Relaxed structures from a DFT study of the reaction Si-N + H2 → Si-H + H-N of one molecule with one Si-N bond in amorphous Hf2Si2O5N2

They can include metastable forms, forms that only their symmetry keeps from distorting, and reference structures, such as a clean host or a free molecule. Many lattices were held, and may come from another functional. Learned potentials proposed many of the starting structures, and made any amorphous part.

A cell of the film with the gas or its products, at a minimum along the reaction's path (2 H, 20 Hf, 20 N, 50 O and 20 Si atoms), relaxed in r2SCAN+rVV10:
112
Lattice="11.4538 0.45 -0.1206 0.4542 11.0337 -0.2322 -0.1188 -0.2239 11.1051" pbc="T T T"
O 10.375 7.448 -0.236
O 1.968 6.81 -0.146
O 4.227 10.114 -0.135
Hf 5.404 0.376 -0.018
Si 10.528 0.8 -0.029
N 7.858 10.941 0.107
N 7.743 6.513 0.164
N 4.606 6.955 0.302
O 6.595 8.781 0.387
Si 7.578 4.822 0.472
Hf 3.112 8.383 0.673
Hf 2.373 0.85 0.836
O 9.665 1.882 0.838
Hf 10.827 3.895 0.808
Si 6.251 7.243 0.805
O 0.754 8.589 1.014
O 0.365 0.151 1.063
H 5.34 5.328 1.131
O 4.25 1.42 1.307
O 3.002 4.285 1.346
Si 7.467 9.802 1.308
O 8.762 4.202 1.414
N 6.171 4.809 1.41
O 11.545 5.552 1.4
Hf 11.266 7.436 1.828
N 2.818 10.21 1.912
O 6.193 10.586 1.958
O 6.701 2.455 2.232
O 8.666 9.282 2.206
H 6.403 7.261 2.274
O 1.814 2.166 2.577
Hf 8.656 2.254 2.65
Hf 0.808 9.971 2.608
Si 2.825 3.508 2.739
O 1.672 7.009 2.754
O 10.55 3.536 2.96
O 4.209 8.373 3.03
O 10.971 9.072 3.234
Hf 5.514 1.17 3.277
O 4.301 3.03 3.323
Hf 6.054 4.195 3.328
Si 3.61 9.904 3.35
N 10.506 0.853 3.57
O 7.689 0.723 3.703
O 10.862 6.477 3.842
O 5.021 5.816 3.875
Hf 9.385 10.191 3.944
N 8.043 3.793 4.11
N 2.104 4.335 4.074
N 4.564 11.069 4.136
Hf 0.28 1.93 4.155
Si 4.542 7.302 4.298
Hf 9.769 4.875 4.428
N 2.183 9.907 4.426
Hf 1.422 6.273 4.519
O 8.2 8.94 4.869
O 5.971 2.558 5.138
O 5.735 8.023 5.072
N 3.115 7.326 5.22
O 1.961 2.15 5.61
N 10.665 3.379 5.574
Si 2.427 3.766 5.628
Si 2.339 8.746 5.739
Si 6.967 8.666 5.855
O 10.37 10.195 5.945
Hf 2.974 0.343 5.983
O 0.844 7.983 5.989
O 8.677 5.357 6.121
Hf 7.933 3.063 6.174
O 3.912 3.846 6.247
O 8.084 1.129 6.527
Si 5.078 2.786 6.505
O 1.642 4.959 6.477
O 6.484 10.065 6.482
O 9.992 7.54 6.715
Si 10.935 8.839 6.713
O 4.434 1.353 6.978
O 7.406 7.568 6.981
N 2.968 9.748 6.952
Si 8.706 6.627 7.178
Si 10.818 3.52 7.27
N 6.299 3.115 7.622
Hf 9.613 0.516 7.839
O 11.15 5.007 7.785
Hf 6.322 0.505 7.943
N 9.265 3.133 7.883
O 0.584 2.151 8.024
Si 1.152 5.238 8.087
O 11.107 9.521 8.183
O 0.844 6.768 8.422
N 8.527 10.933 8.609
N 8.746 5.966 8.743
O 5.497 10.44 8.917
Hf 3.478 9.991 8.957
Si 8.87 4.252 9.146
O 2.16 4.555 9.104
Si 6.01 3.275 9.359
N 10.79 1.073 9.522
Si 0.781 1.514 9.553
O 8.429 8.465 9.627
N 2.251 0.692 9.752
O 5.776 1.684 9.755
O 4.749 4.143 9.808
O 2.141 8.855 9.95
N 7.472 3.805 10.039
Hf 0.376 7.901 10.011
Si 8.672 10.021 10.009
O 10.076 4.274 10.207
Si 8.75 6.961 10.167
O 10.227 10.086 10.641
Hf 3.228 5.084 10.768
O 0.85 2.32 11.024

A cell of the film after the reaction (2 H, 20 Hf, 20 N, 50 O and 20 Si atoms), relaxed in r2SCAN+rVV10:
112
Lattice="11.4538 0.45 -0.1206 0.4542 11.0337 -0.2322 -0.1188 -0.2239 11.1051" pbc="T T T"
O 10.407 7.453 -0.241
O 1.905 6.803 -0.113
O 4.229 10.144 -0.134
Hf 5.382 0.41 -0.047
Si 10.497 0.796 -0.025
N 7.763 10.819 0.068
N 7.83 6.487 0.22
N 4.538 6.942 0.328
Si 7.672 4.812 0.464
O 6.52 8.579 0.542
Hf 3.107 8.375 0.69
Hf 2.374 0.853 0.83
O 9.617 1.862 0.844
Hf 10.87 3.88 0.825
H 5.472 4.391 0.844
Si 6.203 6.977 0.927
O 0.75 8.631 1.003
O 0.342 0.182 1.067
O 4.241 1.474 1.285
O 3.001 4.28 1.349
N 6.178 4.962 1.322
Si 7.363 9.706 1.302
O 8.808 4.178 1.439
O 11.567 5.541 1.408
Hf 11.308 7.441 1.798
N 2.811 10.229 1.91
O 6.143 10.612 1.921
O 6.684 2.542 2.204
O 8.596 9.319 2.231
H 6.435 7.122 2.395
O 1.811 2.176 2.59
Hf 0.797 9.99 2.602
Hf 8.659 2.284 2.658
Si 2.824 3.518 2.746
O 1.7 7.047 2.746
O 10.564 3.535 2.974
O 4.222 8.408 3.044
Hf 5.516 1.194 3.24
O 10.945 9.084 3.194
O 4.319 3.068 3.308
Hf 6.064 4.247 3.321
Si 3.612 9.94 3.345
N 10.479 0.864 3.572
O 7.649 0.769 3.688
O 10.885 6.493 3.834
O 4.988 5.819 3.897
Hf 9.356 10.207 3.91
N 8.043 3.853 4.104
N 2.108 4.357 4.071
Hf 0.28 1.92 4.173
Si 4.543 7.325 4.301
N 4.114 0.08 4.356
Hf 9.793 4.899 4.43
N 2.181 9.953 4.423
Hf 1.438 6.301 4.515
O 8.215 8.961 4.897
O 5.978 2.661 5.128
O 5.761 8.002 5.072
N 3.116 7.367 5.222
O 1.967 2.173 5.616
N 10.673 3.39 5.578
Si 2.418 3.793 5.627
Si 2.333 8.787 5.732
Si 6.977 8.66 5.865
O 10.358 10.229 5.942
Hf 2.999 0.378 5.99
O 0.838 8.02 5.976
O 8.707 5.367 6.135
Hf 7.929 3.116 6.18
O 3.892 3.886 6.262
O 8.036 1.168 6.547
Si 5.087 2.856 6.501
O 1.62 4.991 6.457
O 6.459 10.052 6.481
O 10 7.56 6.725
Si 10.928 8.873 6.705
N 2.973 9.781 6.943
O 4.475 1.401 6.955
O 7.416 7.566 6.994
Si 8.724 6.636 7.197
Si 10.833 3.519 7.274
N 6.297 3.221 7.617
Hf 9.595 0.539 7.839
O 11.177 4.994 7.813
Hf 6.323 0.502 7.92
N 9.279 3.131 7.885
O 0.586 2.129 8.019
Si 1.166 5.262 8.081
O 11.112 9.548 8.177
O 0.837 6.787 8.414
N 8.519 10.915 8.6
N 8.766 5.955 8.755
O 5.48 10.456 8.895
Hf 3.478 9.976 8.954
O 2.217 4.602 9.064
Si 8.894 4.245 9.152
Si 6.024 3.294 9.354
N 10.768 1.082 9.533
Si 0.774 1.498 9.551
O 8.427 8.428 9.619
N 2.238 0.673 9.748
O 5.803 1.692 9.714
O 4.767 4.111 9.907
O 2.165 8.823 9.946
N 7.495 3.786 10.047
Hf 0.374 7.919 10.003
Si 8.645 9.985 9.993
O 10.086 4.257 10.232
Si 8.773 6.944 10.191
O 10.192 10.086 10.644
Hf 3.207 5.112 10.793
O 0.872 2.322 11.011

A cell of the film with the gas or its products, at a minimum along the reaction's path (2 H, 20 Hf, 20 N, 50 O and 20 Si atoms), relaxed in r2SCAN+rVV10:
112
Lattice="10.8604 -0.0117 -0.0561 -0.0153 11.3344 -0.1012 -0.0542 -0.1021 10.9051" pbc="T T T"
Hf 2.626 6.995 -0.031
Hf 5.588 2.894 0.113
O 7.477 9.761 0.139
Si 5.944 10.579 0.139
N 9.359 4.753 0.215
O 3.444 3.309 0.264
O 0.939 5.989 0.531
O 7.496 6.924 0.52
Hf 9.402 10.937 0.464
Hf 10.446 3.147 0.884
Si -0.009 7.279 0.972
Hf 5.554 5.974 1.101
Si 8.567 5.8 1.227
O 10.01 1.208 1.479
O 7.164 2.589 1.523
O 1.206 8.265 1.492
O 1.345 2.611 1.842
N 5.7 10.4 1.803
O 4.357 1.306 1.913
O 3.577 6.435 1.907
N 5.123 4.096 2.006
N 9.668 6.856 2.067
O 9.143 9.832 2.119
Hf 3.287 2.97 2.304
O 7.479 5.126 2.269
Hf 7.204 9.163 2.262
H 1.092 4.947 2.495
Si 6.648 3.682 2.585
O 3.172 10.207 2.592
Si 4.443 11.204 2.584
O 6.189 7.433 2.849
O 10.041 3.53 2.861
H 0.736 5.48 2.857
O 0.59 10.727 3.188
Hf 1.737 9.04 3.288
Hf 0.572 1.381 3.365
Si 3.207 6.005 3.475
O 2.924 4.444 3.612
Si 9.775 7.181 3.749
O 2.603 1.514 3.887
O 7.309 10.301 3.898
O 2.015 7.012 3.956
O 8.275 7.904 4.069
Hf 9.503 10.21 4.148
O 6.59 3.483 4.196
O 4.758 0.223 4.323
N 10.752 8.459 4.303
Si 10.234 4.158 4.356
Si 6.797 7.206 4.372
O 4.434 6.403 4.502
N 9.885 0.904 4.55
N 10.242 5.822 4.63
O 0.739 3.288 4.896
O 7.246 5.812 4.982
O 3.442 8.85 5.093
Si 3.503 1.054 5.281
N 8.992 3.528 5.338
Si 7.43 4.253 5.385
O 5.964 8.136 5.451
O 7.389 1.389 5.571
Si 8.948 1.827 5.557
Si 4.396 7.582 5.645
Hf 6.437 11.054 5.701
O 2.46 11.207 5.745
O 3.25 2.671 5.931
Hf 0.809 6.924 5.892
O 8.517 10.207 5.97
Si 1.825 3.568 6.142
N 2.023 5.251 6.307
Si 2.748 9.707 6.413
O 4.807 1.032 6.496
N 1.43 8.706 6.793
N 6.891 4.047 6.958
O 9.553 1.483 7.136
N 3.992 7.01 7.171
Hf 5.221 2.863 7.382
N 4.031 9.861 7.492
N 1.221 2.921 7.617
Si 3.049 5.686 7.613
O -0.041 6.703 7.804
Hf 8.897 10.752 7.777
N 6.875 0.037 7.91
O 3.961 4.325 7.892
Si 10.571 2.438 8.075
O 0.192 10.664 8.109
O 9.548 3.708 8.388
Si 7.846 4.064 8.392
O 9.14 8.941 8.501
O 6.486 8.091 8.564
Hf 0.417 8.549 8.625
O 8.213 5.636 8.824
Hf 4.582 8.278 8.833
Hf 4.29 0.027 8.955
O 4.319 2.179 9.034
N 6.997 2.741 9.128
N 2.247 5.582 9.187
Si 7.134 1.043 9.276
O 10.799 1.517 9.437
Hf 2.548 3.463 9.38
Si 0.812 0.136 9.494
O 2.366 0.455 9.487
Hf 10.646 5.401 9.532
Hf 8.043 7.507 9.524
O 2.188 8.348 9.62
O 8.592 0.426 9.813
N 4.657 9.849 10.127
O 0.738 3.676 10.289
N 10.136 7.43 10.286
N 5.992 0.707 10.474
O 5.86 4.689 10.495
O 4.539 6.997 10.537
O 0.237 10.479 10.581

A cell of the film with the gas or its products, at a minimum along the reaction's path (2 H, 20 Hf, 20 N, 50 O and 20 Si atoms), relaxed in r2SCAN+rVV10:
112
Lattice="10.8604 -0.0117 -0.0561 -0.0153 11.3344 -0.1012 -0.0542 -0.1021 10.9051" pbc="T T T"
Hf 2.648 6.978 -0.043
Hf 5.595 2.889 0.127
O 7.452 9.696 0.105
Si 5.945 10.577 0.107
O 3.456 3.302 0.233
N 9.416 4.709 0.288
Hf 9.462 10.722 0.325
O 7.528 6.891 0.543
O 0.986 5.969 0.636
Hf 10.448 2.975 0.798
Si 0.028 7.257 1.042
Hf 5.561 5.973 1.105
O 10.077 0.987 1.3
Si 8.595 5.769 1.264
O 1.206 8.303 1.503
O 7.121 2.576 1.552
O 1.341 2.508 1.745
N 5.684 10.398 1.766
O 4.364 1.32 1.873
O 3.59 6.474 1.881
N 5.101 4.113 2.024
N 9.677 6.851 2.119
O 9.131 9.787 2.091
Hf 3.243 2.967 2.262
O 7.504 5.094 2.301
Hf 7.185 9.173 2.257
Si 6.619 3.676 2.614
O 3.174 10.223 2.593
Si 4.442 11.227 2.556
O 9.928 2.964 2.826
O 6.198 7.419 2.849
H 0.383 4.719 2.993
O 0.555 10.678 3.165
Hf 0.546 1.343 3.333
Hf 1.743 9.062 3.297
Si 3.136 6.01 3.413
O 2.78 4.468 3.494
O 2.603 1.505 3.837
Si 9.746 7.253 3.781
O 1.917 6.989 3.876
O 7.294 10.326 3.875
Si 10.369 4.082 4.025
H 0.342 5.938 4.124
O 8.258 7.938 4.103
Hf 9.475 10.213 4.146
O 6.554 3.513 4.23
O 4.771 0.255 4.293
Si 6.791 7.201 4.373
N 10.747 8.478 4.395
O 4.345 6.376 4.474
N 9.934 0.831 4.62
N 10.308 5.849 4.632
O 0.756 3.203 4.862
O 7.307 5.828 4.976
O 3.366 8.814 5.067
Si 3.508 1.095 5.241
N 9.069 3.572 5.169
Si 7.512 4.257 5.353
O 5.913 8.097 5.429
O 7.439 1.413 5.523
Si 8.998 1.883 5.499
Si 4.348 7.554 5.613
Hf 6.439 11.11 5.678
O 2.494 11.228 5.727
O 3.255 2.711 5.871
Hf 0.814 7.035 6.04
O 8.451 10.149 5.98
Si 1.807 3.57 6.098
N 1.975 5.268 6.303
Si 2.789 9.741 6.408
O 4.822 1.089 6.46
N 6.997 4.046 6.945
N 1.478 8.772 6.891
O 9.536 1.566 7.124
N 3.956 7.013 7.152
Hf 5.279 2.899 7.362
N 4.137 9.865 7.407
N 1.25 2.913 7.59
Si 3.033 5.678 7.598
Hf 8.9 10.811 7.731
O 10.791 6.793 7.807
N 6.871 0.122 7.891
O 3.979 4.339 7.858
O 0.178 10.745 7.99
Si 10.593 2.473 8.053
O 9.602 3.757 8.4
Si 7.898 4.093 8.408
O 6.516 8.045 8.544
Hf 0.44 8.65 8.73
O 9.148 9.085 8.683
Hf 4.609 8.276 8.8
Hf 4.373 0.049 8.875
O 8.258 5.655 8.888
O 4.375 2.201 9.003
N 7.053 2.777 9.16
N 2.248 5.577 9.182
O 2.407 0.483 9.344
Si 7.172 1.078 9.287
Hf 2.569 3.452 9.348
Si 0.852 0.169 9.38
O -0.046 1.548 9.482
Hf 10.656 5.401 9.605
Hf 8.055 7.544 9.578
O 2.239 8.348 9.625
O 8.611 0.406 9.805
N 4.674 9.866 10.061
O 0.767 3.677 10.275
N 10.168 7.442 10.358
O 0.344 10.382 10.393
N 6.016 0.711 10.461
O 5.856 4.687 10.507
O 4.563 7.007 10.524

A cell of the film after the reaction (2 H, 20 Hf, 20 N, 50 O and 20 Si atoms), relaxed in r2SCAN+rVV10:
112
Lattice="10.8604 -0.0117 -0.0561 -0.0153 11.3344 -0.1012 -0.0542 -0.1021 10.9051" pbc="T T T"
Hf 2.629 6.973 -0.046
Hf 5.612 2.892 0.092
O 7.473 9.707 0.097
Si 5.959 10.572 0.095
O 3.476 3.305 0.216
N 9.4 4.714 0.245
Hf 9.456 10.79 0.359
O 0.997 5.92 0.644
O 7.546 6.902 0.553
Hf 10.452 3.022 0.805
Si 0.033 7.206 1.039
Hf 5.558 5.974 1.094
Si 8.597 5.752 1.258
O 10.03 1.062 1.353
O 7.139 2.572 1.519
O 1.21 8.269 1.486
O 1.366 2.506 1.724
N 5.704 10.397 1.756
O 4.379 1.317 1.864
O 3.574 6.471 1.883
N 5.11 4.109 1.995
N 9.711 6.779 2.145
O 9.153 9.766 2.075
Hf 3.266 2.966 2.244
Hf 7.2 9.162 2.239
O 7.501 5.087 2.294
Si 4.458 11.221 2.54
Si 6.625 3.663 2.582
O 3.186 10.222 2.562
O 10.049 3.199 2.81
O 6.171 7.422 2.818
O 0.588 10.726 3.155
Hf 0.569 1.409 3.342
H 0.473 5.018 3.346
Hf 1.741 9.078 3.257
Si 3.128 6.004 3.416
O 2.801 4.454 3.49
O 2.624 1.523 3.841
Si 9.743 7.242 3.79
O 7.322 10.333 3.849
O 1.92 6.992 3.911
Si 10.407 4.215 4.134
O 8.232 7.92 4.063
Hf 9.498 10.236 4.109
O 6.542 3.46 4.193
O 4.781 0.241 4.279
Si 6.76 7.19 4.341
N 10.756 8.483 4.329
N 9.905 0.872 4.544
O 4.349 6.384 4.463
O 0.749 3.188 4.906
N 10.01 5.914 4.887
O 7.198 5.795 4.956
O 3.38 8.83 5.049
Si 3.53 1.083 5.233
N 9.052 3.577 5.169
Si 7.465 4.223 5.323
O 5.915 8.109 5.409
O 7.442 1.418 5.529
Si 9.001 1.888 5.487
Si 4.35 7.564 5.601
H 9.332 5.913 5.655
Hf 6.465 11.103 5.658
O 2.498 11.232 5.718
O 3.287 2.7 5.885
Hf 0.891 7.026 5.908
O 8.501 10.167 5.945
Si 1.832 3.552 6.11
N 1.996 5.245 6.281
O 4.839 1.064 6.449
Si 2.78 9.739 6.39
N 1.461 8.764 6.833
N 6.972 4.028 6.923
O 9.57 1.535 7.092
N 3.938 7.017 7.134
Hf 5.253 2.89 7.342
N 4.106 9.855 7.418
N 1.268 2.897 7.597
Si 3.025 5.676 7.59
Hf 8.917 10.773 7.724
O -0.023 6.767 7.805
N 6.894 0.077 7.871
O 3.978 4.344 7.867
Si 10.605 2.448 8.043
O 0.191 10.704 8.012
O 9.601 3.733 8.365
Si 7.894 4.071 8.378
O 6.498 8.011 8.563
O 9.152 9.01 8.608
Hf 0.439 8.59 8.668
O 8.262 5.641 8.836
Hf 4.587 8.265 8.801
Hf 4.353 0.033 8.883
O 4.363 2.186 8.985
N 7.051 2.756 9.131
N 2.233 5.573 9.171
Si 7.174 1.055 9.256
Hf 2.568 3.451 9.344
Si 0.848 0.14 9.402
O 2.403 0.454 9.377
O -0.042 1.525 9.467
Hf 10.666 5.39 9.56
Hf 8.061 7.517 9.561
O 2.236 8.337 9.598
O 8.616 0.396 9.783
N 4.681 9.851 10.064
O 0.76 3.664 10.253
N 10.184 7.393 10.344
N 6.019 0.702 10.437
O 0.313 10.394 10.437
O 5.896 4.694 10.494
O 4.541 6.985 10.518
